First-principles data

When Cu1 P1 Se2 Y4 (No. 10) is calculated with r²SCAN, the resistivity times mean free path along worst axis is 34.3 ×10⁻¹⁶ Ω m². When Cu1 Zn3 (No. 63) is calculated with r²SCAN, the resistivity times mean free path along worst axis is 9.27 ×10⁻¹⁶ Ω m². We ran r²SCAN on CaMg2Cu (P4/nmm) and found that its resistivity times mean free path along worst axis is 12.3 ×10⁻¹⁶ Ω m². When Ac1 Ru2 Si2 (No. 139) is calculated with r²SCAN, the resistivity times mean free path along worst axis is 29.2 ×10⁻¹⁶ Ω m². We ran r²SCAN on Cu3 Ge1 La2 (No. 69) and found that its resistivity times mean free path along worst axis is 27.3 ×10⁻¹⁶ Ω m². When Sr2AgGa3 (Fmmm) is calculated with r²SCAN, the resistivity times mean free path along worst axis is 47.2 ×10⁻¹⁶ Ω m². We ran r²SCAN on Ir5 Sb1 Sc2 (No. 55) and found that its resistivity times mean free path along worst axis is 33.7 ×10⁻¹⁶ Ω m². We ran r²SCAN on Ca1 Y2 (No. 63) and found that its resistivity times mean free path along worst axis is 76.6 ×10⁻¹⁶ Ω m² and its spin polarisation of current is -18 %. When Ba1 Ge3 Pd1 (No. 63) is calculated with r²SCAN, the resistivity times mean free path along worst axis is 33.9 ×10⁻¹⁶ Ω m². When Sc1 Zn11 (No. 141) is calculated with r²SCAN, the resistivity times mean free path along worst axis is 24.9 ×10⁻¹⁶ Ω m². We ran r²SCAN on Ca3 Si1 (No. 62) and found that its resistivity times mean free path along worst axis is 435 ×10⁻¹⁶ Ω m². When Al2 Pd8 Zn1 (No. 12) is calculated with r²SCAN, the resistivity times mean free path along worst axis is 15.0 ×10⁻¹⁶ Ω m². We ran r²SCAN on Y2ScAs2 (P4/mbm) and found that its resistivity times mean free path along worst axis is 28.9 ×10⁻¹⁶ Ω m² and its spin polarisation of current is 34 %. When Sc2ZrAg (P4/mmm) is calculated with r²SCAN, the resistivity times mean free path along worst axis is 16.0 ×10⁻¹⁶ Ω m². When As2 Nb2 Sr1 (No. 139) is calculated with r²SCAN, the resistivity times mean free path along worst axis is 44.4 ×10⁻¹⁶ Ω m². We ran r²SCAN on Sc2Hf2Zr3 (C2/m) and found that its resistivity times mean free path along worst axis is 27.3 ×10⁻¹⁶ Ω m².